Simulation summary

| crystal | space group | system | functional | remark | result |
|---|---|---|---|---|---|
| Cs3SbS3 | P213 | - | r2SCAN+rVV10 and r2SCAN | signs depend on the cell's orientation | piezoelectric stress constant (e14) 0.04 C m⁻² |
| spinel Co3Se4 | Fd-3m | at 600 K | DFT-r2SCAN | - | median heat-carrier MFP 44 nm; median velocity of the phonons responsible for heat conduction 2.6 km/s; median relaxation time τ of the heat carriers 16 ps |
| Al6Ca4O12Te | I-43m | electron carriers | HSE06 + SOC | - | S (900 K, doping 1e+18 cm⁻³) -517 μV K⁻¹; S (900 K, doping 1e+19 cm⁻³) -321 μV K⁻¹; S (900 K, doping 1e+20 cm⁻³) -142 μV K⁻¹ |
| Ba4CaMn2MoO12 | R3m | - | r2SCAN+U | - | rms displacement of Mo along c at 298 K 0.065 angstrom; rms vibrational amplitude of molybdenum in a direction perpendicular to c at 298 K 0.075 angstrom; rms displacement of O along c at 298 K 0.104 angstrom; rms vibrational amplitude of oxygen in a direction perpendicular to c at 298 K 0.108 angstrom |
| BaLaNO | Pca2_1 | for T = 300 K | DFT-r2SCAN | - | median speed of the phonons responsible for heat conduction along the easiest heat-flow direction 1.9 km/s; median heat-carrier lifetime in the most thermally conductive direction 8.4 ps |
| OSb2Sr2Zn2 | P6_3/mmc | - | DFT-r2SCAN | - | rms displacement of O along c at 298 K 0.088 angstrom; rms vibrational amplitude of oxygen in a direction perpendicular to c at 298 K 0.113 angstrom |
| Cu2GaInTe4 | I-42m | - | r2SCAN+rVV10 | - | mean phonon frequency ⟨ω⟩ for Cu atoms 127 cm^-1; mean phonon frequency ⟨ω⟩ for In atoms 116 cm^-1; mean phonon frequency ⟨ω⟩ for Ga atoms 160 cm^-1; mean phonon frequency ⟨ω⟩ for Te atoms 118 cm^-1 |
| KNaPrTaO5 | P4/nmm | at 300 K | DFT-r2SCAN | - | cutoff frequency for 50% of the phonon heat transport in 100 nm grains 55 cm^-1; cutoff frequency for 90% of the phonon heat transport in 100 nm grains 353 cm^-1 |
| FRhSe | P3m1 | - | r2SCAN+rVV10 and r2SCAN | - | wavenumber of the most intense Raman band 352 cm^-1; percentage of the total Raman spectral area in the strongest line 35; Raman efficiency of the strongest peak 2700 ×10⁻⁹ per cm per sr; total Raman scattering efficiency 7600 ×10⁻⁹ per cm per sr; average electronic dielectric constant 9.36 |
| As2BaGa2 | P2_1/c | for T = 600 K | r2SCAN+rVV10 | - | κL ∥ a (within one 100 nm grain) 0.91 W/mK; lattice thermal conductivity along the b axis within a single 100 nm grain 1.0 W/mK; single-grain lattice thermal conductivity κl (c axis, 100 nm grain) 1.2 W/mK |
| BaCu2F2S2Sr | P4mm | positive charge carriers (holes) | r2SCAN + SOC | - | S (300 K, doping 1e+18 cm⁻³) 651 μV K⁻¹; S (300 K, doping 1e+19 cm⁻³) 453 μV K⁻¹; S (300 K, doping 1e+20 cm⁻³) 257 μV K⁻¹; S (300 K, doping 1e+21 cm⁻³) 75 μV K⁻¹ |
| GaNaO4Si | P6_3 | - | DFT-r2SCAN | - | ion-clamped dielectric constant 2.57; ionic dielectric constant ε_ion 4.03; optical refractive index 1.60; birefringence 0.019; electronic zero-frequency reflectivity R(0) 0.054; clamped-ion polarisability 7.42 Å³ per formula unit |